Computed values

Cd$_3$Be$_3$S$_5$Se (P3m1), uniaxially strained by +2% along [0001]
functional: DFT (r2SCAN)
conduction-band effective mass: 0.27 m₀

cristobalite-type BPO$_4$ (I-4), uniaxially strained by +1% along [100]
functional: r2SCAN+D4
conduction-band effective mass: 0.56 m₀

Ga$_3$ScO$_6$ (Cm), (001) plane strained biaxially by -3.6%, remaining dimensions unchanged
functional: DFT (PBEsol)
conduction-band effective mass: 0.33 m₀

Ba$_2$HfZrO$_6$ (P4/mmm), (110) in-plane biaxial strain of -2.4%
functional: DFT (PBE)
conduction-band effective mass: 0.49 m₀

KBaZrNbO$_6$ (F-43m), (001) in-plane biaxial strain of +1.6%
functional: DFT (LDA)
remark: doubtful: the result may have an error that comes from the set-up or the analysis
conduction-band effective mass: 0.47 m₀

beta-ZrNCl
functional: rev-vdW-DF2
conduction-band effective mass: 0.86 m₀

Al$_3$PN$_2$ (Cmc2$_1$)
functional: DFT (PBE)
conduction-band effective mass: 0.39 m₀

In2GaAl2P5 (Cm), -3% biaxial strain in the (001) plane
functional: AM05
conduction-band effective mass: 0.35 m₀

Cu2InAlO4 (R-3m)
functional: DFT (PBE)
conduction-band effective mass: 0.53 m₀

LaYSc$_2$O$_6$ (P4/mmm)
functional: DFT (r2SCAN)
conduction-band effective mass: 0.63 m₀

CoGa$_2$O$_4$ (Fd-3m)
functional: DFT (PBE)
conduction-band effective mass: 0.34 m₀

Mg$_4$AlNbO$_8$ (I-4), +2.25% [001]/[100] shear strain
functional: DFT (PBE)
conduction-band effective mass: 0.43 m₀